Simulation summary

Compound	Case	Functional	Remark	Result
α-cristobalite SiO2(101) surface with 4.9 NH2 groups per nm²	reaction N-H* + Ru(tmm)(CO)3 → N-Ru(CO)3(tmm·H)* (Ru(tmm)(CO)3 = tricarbonyl(trimethylenemethane)ruthenium), 1.63 nm² periodic slab model	HSE06-D3(BJ)//r2SCAN+rVV10	not checked against measurements; the slab has a lower form; the surface is metastable, as it has a lower form	adsorbed-product state energy with respect to the isolated reactants -0.20 eV
amorphous HfO2 surface with an OH density of 6.7 nm⁻²	reaction O-H* + ZrCl4 → O-ZrCl3* + HCl at a full inhibitor layer of butanethiol (bound by BuSH + OH* → C4H9S* + H2O; 3.3 per nm²), less one molecule per cell,, 1.19 nm² periodic slab model	rev-vdW-DF2//r2SCAN+rVV10	not checked against measurements; one patch of a glass that a learned potential made	adsorbed-product state energy with respect to the isolated reactants -0.61 eV
TiN(111) with a full layer of O in the places of the next N, and H on one O in three, carrying the product of O-H* + MoO2Br2 → O-MoO2Br* + HBr	reaction MoO2Br* + H2 → MoHO2* + HBr, 0.93 nm² periodic slab model	optB88-vdW//r2SCAN+rVV10	not checked against measurements; a structure isn't fully relaxed	adsorbed-product state energy with respect to the isolated reactants 1.13 eV; overall energy change of reaction from isolated reactants to isolated products 1.51 eV; energy cost of desorbing the volatile by-product 0.37 eV
bare (111) face of copper	reaction [C4H9S]* + AlEt3 → Et* + [C4H9S]AlEt2 (AlEt3 = triethylaluminium) at a full inhibitor layer of butanethiol (bound by BuSH → C4H9S* + ½ H2; 6.1 per nm²), 1.48 nm² periodic slab model	r2SCAN+rVV10	not checked against measurements; a surface atom is drawn up, over an unknown barrier	adsorbed-product state energy with respect to the isolated reactants 1.57 eV; overall energy change of reaction from isolated reactants to isolated products 2.18 eV
amorphous WO3 with 4.1 OH/nm² (model of the native oxide on W)	reaction C6H11* + H2 → C6H12 + H* at a full inhibitor layer of 3-hexyne (bound by hexyne + H* → C6H11*; 2.7 per nm²), 1.46 nm² periodic slab model	ωB97M-V//r2SCAN+rVV10	r2SCAN+rVV10 missed its lab check on layers' densities and losses; one patch of a glass that a learned potential made	adsorbed-product state energy with respect to the isolated reactants -0.45 eV; overall energy change of reaction from isolated reactants to isolated products -0.26 eV; energy cost of desorbing the volatile by-product 0.19 eV
amorphous Si3N4 bearing 4.3 fluorine atoms and 4.3 NH groups per square nanometer	reaction F* + Hf(OtBu)4 → OtBu* + HfF(OtBu)3 (Hf(OtBu)4 = tetrakis(tert-butoxo)hafnium), 1.16 nm² periodic slab model	ωB97M-V//r2SCAN+rVV10	not checked against measurements; its edge-sharing tetrahedra may be unusually reactive; one patch of a glass that a learned potential made; the slab has a lower form	adsorbed-product state energy with respect to the isolated reactants -1.96 eV; overall energy change of reaction from isolated reactants to isolated products -0.37 eV; energy cost of desorbing the volatile by-product 1.59 eV
clean CoSi2(111) terminated by a Si-Co-Si trilayer	reaction [C6H6N]* + Ru(tmm)(CO)3 → [C6H6N]Ru(tmm)(CO)2* + CO (Ru(tmm)(CO)3 = tricarbonyl(trimethylenemethane)ruthenium) at a full inhibitor layer of aniline (bound by aniline → C6H6N* + H*; 3.6 per nm²), less one molecule per cell,, 1.10 nm² periodic slab model	r2SCAN+rVV10	not checked against measurements	adsorbed-product state energy with respect to the isolated reactants -0.39 eV; overall energy change of reaction from isolated reactants to isolated products 1.36 eV
model ruthenium native oxide, disordered RuO2 on Ru(0001), OH density 3.8 per nm²	reaction hexyne → C6H9* + H* (by C-H scission; hexyne = 3-hexyne), 1.57 nm² periodic slab model	optB88-vdW//r2SCAN+rVV10	not checked against measurements; its electronic state is in doubt; one patch of a glass that a learned potential made	adsorbed-product state energy with respect to the isolated reactants -0.83 eV
wurtzite CoO(0001) with 5.7 bridging OH per nm² (a model of native cobalt oxide)	reaction O-[C6H11]* + MoCl5 → O-MoCl4* + [C6H11]Cl* at a full inhibitor layer of 3-hexyne (bound by hexyne + H* → C6H11*; 2.8 per nm²), less one molecule per cell,, 1.40 nm² periodic slab model	HSE06-D3(BJ)//r2SCAN+rVV10	not checked against measurements; other bonds change too	adsorbed-product state energy with respect to the isolated reactants -2.61 eV
amorphous Al2O3 with 7.2 OH per nm²	reaction O-H* + MoO2Cl2 → O-MoO2Cl* + HCl at a full inhibitor layer of trimethoxy(phenyl)silane (bound by SiPh(OMe)3 + H* → SiC8H11O2* + CH4O; 1.8 per nm²), less one molecule per cell,, 1.11 nm² cell	ωB97M-V//r2SCAN+rVV10	not checked against measurements; one patch of a glass that a learned potential made; the slab has a lower form	adsorbed-product state energy with respect to the isolated reactants -1.12 eV; overall energy change of reaction from isolated reactants to isolated products -0.84 eV
amorphous MoO3 with 4.1 OH/nm² (model of the native oxide on Mo)	reaction O-H* + Mo(MeCp)(CO)2(NO) → O-Mo(CO)2(NO)* + MeCpH (Mo(MeCp)(CO)2(NO) = dicarbonyl(methylcyclopentadienyl)(nitrosyl)molybdenum), 1.46 nm² periodic slab model	r2SCAN+rVV10	not checked against measurements; one patch of a glass that a learned potential made	adsorbed-product state energy with respect to the isolated reactants -0.98 eV
hydroxylated m-ZrO2(-111) with 4.5 bridging OH/nm²	reaction [C4H9S]* + Zr(NMe2)4 → NMe2* + [C4H9S]Zr(NMe2)3 (Zr(NMe2)4 = tetrakis(dimethylamido)zirconium) at a full inhibitor layer of butanethiol (bound by BuSH + OH* → C4H9S* + H2O; 3.0 per nm²), 1.33 nm² periodic slab model	r2SCAN+rVV10	not checked against measurements	overall energy change of reaction from isolated reactants to isolated products 0.74 eV
bare (0001) face of ruthenium	reaction Ru(tmm)(CO)3 → Ru(tmm)(CO)2* + CO* (Ru(tmm)(CO)3 = tricarbonyl(trimethylenemethane)ruthenium) at a full inhibitor layer of (dimethylamino)dimethyl(octyl)silane (bound by SiMe2(nOct)(NMe2) → SiC12H28N* + ½ H2; 1.9 per nm²), 1.57 nm² periodic slab model	optB88-vdW//r2SCAN+rVV10	not checked against measurements	adsorbed-product state energy with respect to the isolated reactants -2.38 eV
Si(100)-(2×1), with one H on each dimer atom, carrying the product of Si-H* + Ru(EtCp)(dmpd) → Si-Ru(EtCp)* + Hdmpd	reaction Ru(EtCp)* + H2 → RuH* + EtCpH, 1.18 nm² cell	HSE06-D3(BJ)//r2SCAN+rVV10	not checked against measurements; other bonds change too; the reference surface relaxed to a lower form	adsorbed-product state energy with respect to the isolated reactants -1.06 eV; overall energy change of reaction from isolated reactants to isolated products 1.26 eV; energy cost of desorbing the volatile by-product 2.32 eV
bare cubic TaN(100), distorted	reaction MoO2Cl2 → MoO2Cl* + Cl* at a full inhibitor layer of bis(dimethylamino)dimethylsilane (bound by SiMe2(NMe2)2 → SiC4H12N* + C2H6N*; 1.3 per nm²), 1.54 nm² periodic slab model	rev-vdW-DF2//r2SCAN+rVV10	not checked against measurements; its electronic state is in doubt; the ideal slab's distortion is peculiar to this cell	adsorbed-product state energy with respect to the isolated reactants -5.41 eV
bare (110) face of tungsten	reaction MoCl5 → MoCl4* + Cl* at a full inhibitor layer of aniline (bound by aniline → C6H6N* + ½ H2; 2.7 per nm²), 1.48 nm² periodic slab model	r2SCAN+rVV10	not checked against measurements; other bonds change too; the inhibitors move aside, over an unknown barrier	adsorbed-product state energy with respect to the isolated reactants -3.54 eV
bare C54 TiSi2(001) surface	reaction C5H7O2* + H2 → Hacac + H* at a full inhibitor layer of acetylacetone (enol) (bound by Hacac → C5H7O2* + H*; 2.6 per nm²), 1.57 nm² periodic slab model	optB88-vdW//r2SCAN+rVV10	r2SCAN+rVV10 missed its lab check on layers' densities and losses; the slab has a lower form	overall energy change of reaction from isolated reactants to isolated products 2.72 eV